Calculated properties

1. Ti<sub>2</sub>TcBe in P4/mmm, (001) slab: r²SCAN surface energy γ 2.25 J/m^2
2. ScCuBe<sub>3</sub>Zn in P-6m2, (11-20) slab: r²SCAN surface energy γ 1.94 J/m^2
3. Ba<sub>7</sub>Sr<sub>6</sub>Hg(O<sub>2</sub>)<sub>14</sub> in P-1, (032) slab: r²SCAN surface energy γ 0.33 J/m^2
4. Ti<sub>3</sub>TaO<sub>2</sub> in Cmcm, (001) slab: r²SCAN surface energy γ 1.33 J/m^2